First-principles data

TiSi2(001) (Strukturbericht C54, clean surface), Ga atom (bonded to 3 C, and to Si and Ti of the surface) of intact adsorbed GaEt3, at a coverage of 0.64/nm² by PBEsol ΔSCF on r2SCAN+rVV10 geometries (remark: its lab check passed, but had no case like this; the thin slab distorts; the surface is metastable, as it has a lower form; its calibration, in a metal, may not carry over; at best metastable, as a reacted form is lower) → gallium 2p3/2 electron binding energy below the Fermi level after calibration against a single experimental peak 1116.07 eV
gas-phase dissociative ionization e⁻ + SiH2(OiPr) → SiH(OiPr)⁺ + H + 2 e⁻ by PBE0-D3(BJ)//ωB97X-D3(BJ) (remark: not checked against measurements) → Eth (thermochemical, 0 K) 10.42 eV
polar orthorhombic ZrO2 (space group 29) with a cation-site Si fraction of 6.25%, in-plane lattice fixed to the polar phase's (001) plane at 0% biaxial strain, most stable orientation of this phase, one Zr30Si2O64 special quasirandom structure by DFT (PBEsol) (remark: not checked against measurements) → pseudocubic short-axis length 5.038 Å, length of the middle pseudocubic axis 5.042 Å, longest pseudocubic axis 5.290 Å
gaseous SnCl3(SMe) by PBE0-D3(BJ) → total dipole moment 2.73 D, E(HOMO) -7.85 eV, calculated frontier orbital energy gap 5.16 eV, zero-point energy (ZPE) 112.3 kJ mol⁻¹, S°_298 429 J/(mol K), harmonic wavenumber of the strongest infrared band 395 1/cm